DFT results

When an ordered monolayer of the phosphonic acid C12H27O3P (R-PO(OH)2 → RPO3H* + ½ H2, R = dodecyl) on bare Ti(0001) is calculated with optB88-vdW on rev-vdW-DF2 geometries (remark: this kind of calculation missed its lab check; r2SCAN+rVV10's magnetism here may be an artefact; at one density or more, without spin, though the layer may be magnetic; at one density or more, a packing that reacted further is lower, so the layer may not last), the packing density with the lowest energy per molecule (out of 3.37, 3.85 and 4.49) is 4.49 molecules/nm².
We ran rev-vdW-DF2 on an ordered monolayer of the carboxylic acid C7H5F9O2 (R-COOH → RCOO* + ½ H2, R = 1H,1H,2H,2H-perfluorohexyl) on clean Ir(111) single-crystal surface (remark: this kind of calculation missed its lab check) and found that its packing density with the lowest energy per molecule (out of 2.24, 2.62 and 3.14) is 3.14 molecules/nm².